Computed values

tetragonal AgNiAl (space group I4mm); DFT (r2SCAN); DOS within ~0.4 eV of E<sub>F</sub>: 0.386 states/eV per atom
YAuPb (space group F-43m), neutral Au-on-Y antisite, 24-atom cell; DFT (PBE); DOS within ~0.4 eV of E<sub>F</sub>: 0.306 states/eV per atom
hexagonal TaWS<sub>4</sub> (space group P-6m2), neutral missing S atom (v<sub>S</sub>) (next to 3 W), 24 atoms per supercell; rev-vdW-DF2; DOS within ~0.4 eV of E<sub>F</sub>: 0.424 states/eV per atom
rhombohedral P<sub>4</sub>Te<sub>3</sub> (space group R-3m), neutral P-on-Te antisite defect (P<sub>Te</sub>) (site 2 of 2), 28 atoms per supercell; PBE+D3(BJ); DOS within ~0.4 eV of E<sub>F</sub>: 0.268 states/eV per atom
LiAg2Cd (space group Fm-3m), neutral Li-on-Cd antisite, 32-atom cell; DFT (LDA); DOS within ~0.4 eV of E<sub>F</sub>: 0.311 states/eV per atom
epsilon-Au<sub>3</sub>In, Cd atom occupying an In lattice site (Cd<sub>In</sub>), 12.5% Cd substitution; DFT (r2SCAN); DOS within ~0.4 eV of E<sub>F</sub>: 0.284 states/eV per atom
B1 HfC, neutral missing Hf atom (v<sub>Hf</sub>), 32 atoms per supercell; vdW-DF2; DOS within ~0.4 eV of E<sub>F</sub>: 0.244 states/eV per atom
monoclinic Pt<sub>3</sub>Ni<sub>5</sub>Si<sub>8</sub> (space group Pm), neutral missing Si atom (v<sub>Si</sub>) (site 1 of 8), 32 atoms per supercell; DFT (PBE); DOS within ~0.4 eV of E<sub>F</sub>: 0.302 states/eV per atom